DFT results

| Crystal | Space group | System | Theory | Remark | Result |
|---|---|---|---|---|---|
| TaPdTe4 | Cm, monoclinic | -0.5% biaxial strain in the (100) plane | r2SCAN+rVV10 | - | largest Pd–ligand distance in the first coordination shell 3.167 Å; strain component in the direction normal to (100) 0.646 % |
| Si5C3Ge2 | P3m1 | - | WC | - | calculated band gap 0.00 eV |
| Be2SnPbSb4 | I-4 | - | optPBE-vdW | - | formation energy 0.06 eV/atom |
| CaIn2Sb | P4/mmm, tetragonal | at 4.5 GPa | PBEsol | doubtful | mean Fermi speed 7.752 10⁵ m/s |
| Cs2Ag2HfS4 | C222, orthorhombic | - | r2SCAN | - | formation energy -1.25 eV/atom |
| SrAuO2 | C2/m | - | HSE06 | doubtful: the k-points may have missed a band edge, or a crossing of bands | calculated band gap 3.06 eV |
| FePdSb | P4/nmm | - | revTPSS | - | density of electronic states g(E) within roughly 0.2 eV on either side of the Fermi level 0.706 states/eV per atom; spin polarization near EF -35.92 %; max. atomic spin moment ms 2.686 Bohr magnetons |
| PbCdSTe | R3m, rhombohedral | - | HSE06 | - | calculated band gap 0.63 eV |
| α-quartz SiO2 | P3221 | - | rigid-ion Morse (force field) | - | total energy with respect to the P41212 structure -58.11 meV atom⁻¹ |
| Ge5C3 | P-4m2 | - | TPSS | doubtful: it includes the strain energy of another functional's geometry | formation energy 1.05 eV/atom |
| ordered Cd0.125Zn0.875Se | P3m1, trigonal | - | r2SCAN | - | electron effective mass m* 0.13 m₀ |
| Rb2CuNiCl6 | P-3m1, trigonal | -1% biaxial strain in the (0001) plane | MGGAC | doubtful: the average over energy may be far from the value at the Fermi level itself, and can even change the other way | density of electronic states g(E) within roughly 0.2 eV on either side of the Fermi level 0.479 states/eV per atom |